{"compound": "PdSO4", "space_group": "C2/c", "method": "the study of doping limits (r2SCAN, against HSE06's band edges)", "n-type pinning energy below the CBM [eV]": 0.49, "VBM-referenced Fermi energy at the hole-doping limit [eV]": -0.29, "min(n-type doping limit below CBM, p-type doping limit above VBM) [eV]": -0.29}